Simulation summary

1. tetragonal intermetallic ScHfIn in #129: SG4 mean density of states in a window of roughly ±0.2 eV centred on E_F 0.848 states/eV per atom
2. orthorhombic intermetallic TiAgCu2 in #25, using the CoAgCu2 cell parameters: HSE06 (remark: doubtful) mean density of states in a window of roughly ±0.2 eV centred on E_F 0.346 states/eV per atom
3. tetragonal intermetallic CaTiIrAl in #129, biaxial ε_∥ = -1.5%, (110) plane: SCAN+rVV10 (remark: doubtful: the average over energy may be far from the value at the Fermi level itself, and can even change the other way) mean density of states in a window of roughly ±0.2 eV centred on E_F 0.295 states/eV per atom
4. trigonal cesium lithium iridium chloride CsLiIrCl6 in #149: PBEsol mean density of states in a window of roughly ±0.2 eV centred on E_F 0.764 states/eV per atom, spin polarization around the Fermi energy -73.76 %, maximum spin magnetic moment on a single atom 0.553 μB